Computed values

## Ca2CuO4 (space group I4/mmm)
RPA@r2SCAN results
formation energy: -2.0 eV per atom

## ScTaB4 (space group Immm)
SevenNet-l3i5 (machine-learned potential) results
formation energy: -0.9 eV per atom

## KTl2TaO4 (space group Cm)
DFT (LDA) results
remark: doubtful: it includes the strain energy of another functional's geometry
formation energy: -2.0 eV per atom

## V6Mo3ZnW2 (space group Immm)
r2SCAN+SOC results
formation energy: -0.1 eV per atom

## CdCo3O4 (space group R3m)
DFT-r2SCAN results
remark: not the ground state
formation energy: -1.1 eV per atom

## Ag2SnSb (space group R3m)
DFT-r2SCAN results
formation energy: 0.1 eV per atom

## Zr4CuZn (space group P4/mmm)
r2SCAN+SOC results
formation energy: -0.2 eV per atom

## Pb2ZnS3 (space group Immm)
mBEEF results
remark: doubtful: it includes the strain energy of another functional's geometry
formation energy: -0.5 eV per atom

## HfV3S6 (space group R-3)
LAK results
remark: doubtful: it includes the strain energy of another functional's geometry
formation energy: -1.1 eV per atom

## Mg5GaSn (space group P4/mmm)
DFT-PBEsol results
formation energy: -0.1 eV per atom

## TiRuAl2 (space group P4/mmm)
MS2 results
remark: doubtful: it includes the strain energy of another functional's geometry
formation energy: -0.5 eV per atom

## LiCuTe (space group F-43m)
DFT-PBEsol results
formation energy: -0.5 eV per atom

## chalcopyrite zinc silicon arsenide (space group I-42d)
DFT-r2SCAN results
formation energy: -0.3 eV per atom
measured: formation enthalpy = -92.9 kJ/mol, or -0.241 eV/atom

## TaTi2Co9 (space group P-3m1)
DFT-HSE06 results
formation energy: 0.2 eV per atom

## B5N3As2 (space group Imm2)
DFT (LDA) results
formation energy: -0.4 eV per atom

## Mg3InN (space group Pm-3m)
LAK results
formation energy: -0.4 eV per atom

## TiPtGe (space group P-62m)
r2SCAN-L results
formation energy: -0.7 eV per atom

## GaInNAs (space group Pmn2_1)
vdW-DF3-opt2 results
formation energy: -0.2 eV per atom

## OI-hafnium oxide
DFT-r2SCAN results
formation energy: -3.8 eV per atom
measured: HfO2 (monoclinic, P21/c): formation enthalpy = -1113 kJ/mol (298 K)

## RbBeP (space group P-6m2)
DFT-r2SCAN results
formation energy: -0.5 eV per atom

## Al8Ga (space group I4/mmm)
PBEsol+D3(BJ) results
remark: doubtful: it includes the strain energy of another functional's geometry
formation energy: 0.0 eV per atom

## LaHS2 (space group P2_1/m)
r2SCAN+D3(BJ) results
formation energy: -1.7 eV per atom

## Zr3Pt2PdZn3 (space group P-62m)
DFT-PBEsol results
formation energy: -0.8 eV per atom

## Y2Si2CN6 (space group Immm)
vdW-DF-C09 results
formation energy: -1.0 eV per atom